First-principles data

## p(2×2) buckled-dimer reconstruction of clean Si(100), band of the torsion of CH3 bonded to N (one mode per cell) at the reacting site after the step Hf(NEtMe)4 → Hf(NEtMe)3* + NEtMe*, in-plane cell area of 1.2 nm²
r2SCAN+rVV10 results
remark: not checked against measurements; this method's intensities are noisy on Si and Ge, and weak ones by twofold or more; the product may have lower forms
per-cell infrared absorption intensity for light polarized normal to the surface: 0.5 km/mol

## OH-terminated α-cristobalite SiO2(101) with 4.9 single Si-OH groups per nm², band of the wag of CH2 bonded to two C (one mode per cell) at the reacting site after the step O-H* + Si(nPr)(OMe)3 → O-Si(nPr)(OMe)2* + MeOH, in-plane cell area of 1.6 nm²
r2SCAN+rVV10 results
remark: not checked against measurements; the product may have lower forms
per-cell infrared absorption intensity for light polarized normal to the surface: 0.8 km/mol